A (01-12) slab of BiAs (R3m, no. 160) was studied in rev-vdW-DF2, where its surface energy σ equals 0.45 J m⁻².
Within r²SCAN, a (010) slab of ordered Mg0.5Zn0.5O (Pmc2_1, no. 26) is found to have a surface energy σ of 1.16 J m⁻².